First-principles data

COH adsorbed on Si-terminated C54-TiSi2(111) / rev-vdW-DF2 (remark: this method missed its lab check) / energy of formation from CH4(g), H2O(g) and H2(g): 2.24 eV
atomic hydrogen on the silicon-terminated (112) face of tetragonal MoSi2 precovered with chlorine at 3.2 atoms/nm², cell cross-section 1.24 nm^2 / r²SCAN+rVV10//rev-vdW-DF2 (remark: the same calculation in rev-vdW-DF2 missed its lab check on clean surfaces) / energy of formation from H2(g): -0.29 eV / adsorption energy relative to that on the clean surface (positive = destabilized): 0.33 eV
NH2N adsorbed on the Ni(111) surface / optB88-vdW//rev-vdW-DF2 (remark: the same calculation in rev-vdW-DF2 missed its lab check) / formation energy (reference species: NH3(g), H2(g)): 0.97 eV
cyclo[CH2CH2CHCHCH] adsorbed on the Ni-terminated (100) surface of δ-Ni2Si (lattice axes b < a < c) / rev-vdW-DF2 (remark: this method missed its lab check) / formation energy (reference species: CH4(g), H2(g)): 3.90 eV
NH2NH on Mo/N-terminated β-Mo2N(001) / rev-vdW-DF2 (remark: this method missed its lab check) / formation energy (reference species: NH3(g), H2(g)): -0.10 eV
atomic H adsorbed on Ru(0001) precovered with 5.9 C2H5 per nm², 1.02 nm² cell / optB88-vdW//rev-vdW-DF2 (remark: the same calculation in rev-vdW-DF2 missed its lab check on clean surfaces) / energy of formation from H2(g): -0.49 eV / adsorption energy relative to that on the clean surface (positive = destabilized): 0.07 eV
atomic H adsorbed on Mo(110) precovered with 1.7 C6H6 per nm², 1.75 nm² cell / rev-vdW-DF2 (remark: this method missed its lab check on clean surfaces) / energy of formation from H2(g): -0.72 eV
cyclo[CCHCH2CH2CHCHCHCH] on Si-terminated IrSi(011) (axes b < a < c) / RPBE//rev-vdW-DF2 (remark: the same calculation in rev-vdW-DF2 missed its lab check) / formation energy (reference species: CH4(g), H2(g)): 10.62 eV